SevenNet-0 (machine-learned potential) predicts that zinc-blende AlAs (F-43m) (+1.5% uniaxial strain along [001]) has an energy relative to the unstrained cell of 1.105 meV/atom and a uniaxial stress, positive in tension of 1.006 GPa.

PET-OMAD-S+D3(BJ) (machine-learned potential) predicts that Cu2O (Pn-3m) (-1.5% biaxial strain parallel to (001)) has an energy relative to the unstrained cell of -0.258 meV/atom and a mean in-plane stress, positive in tension of 0.193 GPa.

r2SCAN meta-GGA gives AlSb (F-43m) (+4.5% biaxial strain parallel to (001)) an energy relative to the unstrained cell of 30.05 meV/atom and a mean in-plane stress, positive in tension of 3.455 GPa.

PET-OMat-S (machine-learned potential) predicts that Sc2AlN3 (P-3m1) (+2% biaxial strain parallel to (10-10)) has an energy relative to the unstrained cell of 10.97 meV/atom and a mean in-plane stress, positive in tension of 8.021 GPa.

PET-OMAD-S (machine-learned potential) gives gray tin (Sn) (+1.5% biaxial strain parallel to (110)) an energy relative to the unstrained cell of 3.682 meV/atom and a mean in-plane stress, positive in tension of 1.086 GPa.

SevenNet-l3i5 (machine-learned potential) predicts that InAlN2 (P3m1) (-0.8% biaxial strain parallel to (0001)) has an energy relative to the unstrained cell of 1.656 meV/atom and a mean in-plane stress, positive in tension of -2.518 GPa.

DFT (PBEsol) predicts that alpha-Ta (+3% biaxial strain parallel to (001)) (remark: doubtful) has an energy relative to the unstrained cell of 21.20 meV/atom.

WC predicts that LiC (Immm) (+0.8% biaxial strain parallel to (001)) has an energy relative to the unstrained cell of 0.586 meV/atom and a mean in-plane stress, positive in tension of 1.002 GPa.

GFN1-xTB (tight binding) predicts that bcc W (-2% biaxial strain parallel to (111)) has an energy relative to the unstrained cell of 25.76 meV/atom and a mean in-plane stress, positive in tension of -12.65 GPa.

CHGNet 0.3.0 (machine-learned potential) gives alpha-Zr2N2S (+1.5% biaxial strain parallel to (0001)) an energy relative to the unstrained cell of 4.222 meV/atom and a mean in-plane stress, positive in tension of 2.914 GPa.

DFT (PBE) gives β-Li3Sb (uniaxial ε_[110] = +1.6%, ε_⊥ = 0) an energy relative to the unstrained cell of 1.112 meV/atom and a uniaxial stress, positive in tension of 1.252 GPa.

GFN1-xTB (tight binding) predicts that GeC (R-3m) ((0001) biaxial strain, ε_∥ = +2.4%, ε_⊥ = 0) has an energy relative to the unstrained cell of 15.54 meV/atom and a mean in-plane stress, positive in tension of 7.563 GPa.

DFT-LDA gives SrHgO2 (R-3m) (-1.5% biaxial strain parallel to (0001)) an energy relative to the unstrained cell of 2.929 meV/atom and a mean in-plane stress, positive in tension of -1.701 GPa.

DFT (PBEsol) gives zinc-blende InP (F-43m) (-0.75% biaxial strain in the (001) plane) an energy relative to the unstrained cell of 0.820 meV/atom and a mean in-plane stress, positive in tension of -0.680 GPa.

DFT (PBEsol) predicts that CuAu-I GaAlAs2 (uniaxial ε_[001] = -3.6%, ε_⊥ = 0) has an energy relative to the unstrained cell of 10.24 meV/atom and a uniaxial stress, positive in tension of -4.023 GPa.

PET-OMAD-S (machine-learned potential) predicts that zinc-blende ZnS ((001) biaxial strain, ε_∥ = +2%, ε_⊥ = 0) has an energy relative to the unstrained cell of 7.569 meV/atom and a mean in-plane stress, positive in tension of 3.027 GPa.

DFT (PBEsol) predicts that AlBP2 (R3m) (uniaxial strain ∥ [11-20]: +2%) has an energy relative to the unstrained cell of 3.208 meV/atom and a uniaxial stress, positive in tension of 3.300 GPa.

MEAM (force field) predicts that fcc Ca (Fm-3m) (-4.5% biaxial strain in the (001) plane, other dimensions held) has an energy relative to the unstrained cell of 24.69 meV/atom and a mean in-plane stress, positive in tension of -2.266 GPa.

r2SCAN meta-GGA predicts that GaBAs2 (R3m) (-1.5% biaxial strain parallel to (0001)) has an energy relative to the unstrained cell of 5.553 meV/atom and a mean in-plane stress, positive in tension of -3.380 GPa.

PET-MAD-S 1.6 (machine-learned potential) predicts that B2AsSb (R3m) ((11-20) biaxial strain, ε_∥ = +4.5%, ε_⊥ = 0) has an energy relative to the unstrained cell of 54.35 meV/atom and a mean in-plane stress, positive in tension of 10.97 GPa.

PET-OMat-S (machine-learned potential) predicts that GeSi3 (P3m1) (-3% biaxial strain in the (0001) plane, other dimensions held) has an energy relative to the unstrained cell of 26.40 meV/atom and a mean in-plane stress, positive in tension of -7.041 GPa.

PET-OMat-S (machine-learned potential) gives BaS3 (P-421m) (-3% biaxial strain in the (110) plane) an energy relative to the unstrained cell of 12.94 meV/atom and a mean in-plane stress, positive in tension of -2.826 GPa.

DFT (PBE) predicts that zinc-blende ZnSe (-2% biaxial strain parallel to (001)) has an energy relative to the unstrained cell of 4.734 meV/atom and a mean in-plane stress, positive in tension of -1.555 GPa.

PET-OMat-S (machine-learned potential) gives β-LiAl (Fd-3m) (uniaxial strain ∥ [111]: +3%) an energy relative to the unstrained cell of 4.830 meV/atom and a uniaxial stress, positive in tension of 3.071 GPa.